compound, space group, case, functional, a-axis length [Å], lattice constant b [Å], length of lattice vector c [Å], ρ_calc [g/cm3], average distance from each atom to its closest neighbor [Å], d_min(S–first shell) [Å]
Pb2CdS3, "Immm, #71", -0.8% biaxial strain parallel to (001), DFT-r2SCAN, 4.023, 5.847, 12.39, 7.097, 2.800, 2.721